First-principles data

Task: estimate the TASK result for a (10-10) film of tin arsenide (SnAs) (approx. thickness 10 Å, Au instead of the outermost As) (remark: doubtful).
Answer: electronic density of states near the Fermi level (within about 0.2 eV) 0.221 states/eV per atom

Q: What does r2SCAN give for a neutral vacant Hf site (site 2 of 2) in Hf4VC5 in I4/mmm (50-atom supercell, referenced to the pure elements)?
A: The E_f is 8.6 eV.